{"formula": "ZB InP", "case": "(110) facet, 18.7 Å film", "experiment": "bulk InP (sphalerite, F-43m): band gap 1.35 eV (at Γ)", "xc": "LDA", "theoretical band-gap energy [eV]": 0.74}
{"formula": "Cs2AgRhF6", "sg": "Fm-3m", "case": "(110) facet, 12.4 Å film", "xc": "HSE06", "theoretical band-gap energy [eV]": 3.05}
{"formula": "BaZn2Al5", "sg": "Immm", "xc": "GAM", "theoretical band-gap energy [eV]": 0.00}
{"formula": "Co2Te2ClBr", "sg": "Pmm2", "case": "two-dimensional structure, 1 layer", "xc": "HISS", "theoretical band-gap energy [eV]": 0.00}
{"formula": "LaAg4Al2", "sg": "I4/mmm", "case": "(100) facet, 3.5 Å film", "xc": "HSE06", "theoretical band-gap energy [eV]": 0.00}
{"formula": "RbMnO4", "sg": "Pnma", "case": "(001) facet, 11.4 Å film", "xc": "HSE06", "theoretical band-gap energy [eV]": 3.54}
{"formula": "YFBr2", "sg": "Immm", "case": "two-dimensional structure, 2 layers", "xc": "HSE06+D3", "theoretical band-gap energy [eV]": 4.99}
{"formula": "Ti3MoC2N2", "sg": "C2", "xc": "MS-PBEl", "theoretical band-gap energy [eV]": 0.00}
{"formula": "Sr5Ca2", "sg": "C2/m", "xc": "PBEsol", "theoretical band-gap energy [eV]": 0.00}
{"formula": "CoPt3Cu2", "sg": "Pmm2", "xc": "HSE06", "theoretical band-gap energy [eV]": 0.00}
{"formula": "ScRh2Sn", "sg": "P4/mmm", "xc": "LDA", "theoretical band-gap energy [eV]": 0.00}
{"formula": "HfZrAg", "sg": "P4/nmm", "case": "(100) facet, 7.7 Å film", "xc": "HSE12", "theoretical band-gap energy [eV]": 0.00}
{"formula": "Zr2AlN", "sg": "R-3m", "case": "(11-20) facet, 9.6 Å film", "xc": "optB88-vdW", "theoretical band-gap energy [eV]": 0.00}
{"formula": "LaSb2", "sg": "P4/nmm", "case": "(100) facet, 4.5 Å film", "experiment": "bulk LaSb2 (Cmce): band gap 0 eV (a metal, no gap)", "xc": "N12", "theoretical band-gap energy [eV]": 0.00}
{"formula": "rutile-type RuO2", "case": "(110) facet, 9.5 Å film", "experiment": "bulk RuO2 (rutile, P42/mnm): band gap 0 eV (metallic, no gap)", "xc": "r²SCAN", "theoretical band-gap energy [eV]": 0.00}
{"formula": "HgZnS2", "sg": "Pna21", "case": "(010) surface, 11.9 Å film", "xc": "r²SCAN", "theoretical band-gap energy [eV]": 1.71}